Calculated properties

* 15R-SiC, Mn on the Si site (Mn<sub>Si</sub>) (site 2 of 5), 1-in-20 replacement: HSE06 theoretical energy gap between occupied and unoccupied states 0.000 eV, total magnetization of the cell 3 Bohr magnetons, highest spin moment of any atom 3.266 Bohr magnetons
* tin germanide (SnGe<sub>5</sub>) [#156], neutral Sn on the Ge site (Sn<sub>Ge</sub>) (site 5 of 10), supercell of 48 atoms: mBEEF theoretical energy gap between occupied and unoccupied states 0.000 eV
* GaB2P3 [Cm]: SOGGA theoretical energy gap between occupied and unoccupied states 0.163 eV
* wolframite-type MgMoO4 [P2/c], Ru substituting for Mg, 1 in 4: DSH theoretical energy gap between occupied and unoccupied states 2.695 eV
* Ga7AlN6P2 [Pm], neutral Al-on-Ga antisite (site 5 of 5), 32-atom cell: PBEsol+D3 theoretical energy gap between occupied and unoccupied states 0.000 eV
* Ga<sub>4</sub>As<sub>3</sub>Bi [#215]: vdW-DF2 theoretical energy gap between occupied and unoccupied states 0.000 eV
* AgIn<sub>3</sub>P<sub>2</sub>Te<sub>2</sub> [#115], Si on the P site (Si<sub>P</sub>), 1-in-8 replacement: PBEsol theoretical energy gap between occupied and unoccupied states 0.000 eV
* Sc6GaN7 [I4/mmm], C substituting for N (site 1 of 4), 7.14% C: r2SCAN theoretical energy gap between occupied and unoccupied states 0.000 eV
* silver chromium tantalum sulfide (Ag<sub>2</sub>Cr<sub>3</sub>TaS<sub>8</sub>) [#166], neutral Cr on the Ag site (Cr<sub>Ag</sub>), supercell of 28 atoms: HSEsol theoretical energy gap between occupied and unoccupied states 0.167 eV, total magnetization of the cell 23 Bohr magnetons, highest spin moment of any atom 3.743 Bohr magnetons
* silver aluminum oxide (AgAlO<sub>2</sub>) [#194], Ge on the Ag site (Ge<sub>Ag</sub>), 1-in-8 replacement: BLYP theoretical energy gap between occupied and unoccupied states 0.000 eV
* LiTiP<sub>2</sub>O<sub>7</sub> [#4], neutral O vacancy (V<sub>O</sub>) (site 6 of 7), supercell of 44 atoms: HSE06 theoretical energy gap between occupied and unoccupied states 3.044 eV, total magnetization of the cell 4 Bohr magnetons, highest spin moment of any atom 0.775 Bohr magnetons
* Mg2YBiO6 [R3], neutral O vacancy (site 2 of 2), 40-atom cell: DD-r²SCANH theoretical energy gap between occupied and unoccupied states 2.358 eV
* Cd3HgS3Se [Amm2]: LDA theoretical energy gap between occupied and unoccupied states 0.189 eV
* alpha-NiMoO<sub>4</sub>, Ti on the Mo site (Ti<sub>Mo</sub>) (site 1 of 2), 1-in-4 replacement: r2SCAN theoretical energy gap between occupied and unoccupied states 0.379 eV
* barium copper fluoride (Ba<sub>2</sub>CuF<sub>6</sub>) [#64], neutral F vacancy (V<sub>F</sub>) (12-fold site), supercell of 36 atoms: r²SCAN0 (remark: doubtful: the k-mesh, or the interpolation on it, may be too coarse) theoretical energy gap between occupied and unoccupied states 0.597 eV
* barium strontium scandium oxide (BaSr<sub>2</sub>Sc<sub>2</sub>O<sub>6</sub>) [#139], Bi on the Sr site (Bi<sub>Sr</sub>), 1-in-6 replacement: LDA theoretical energy gap between occupied and unoccupied states 0.000 eV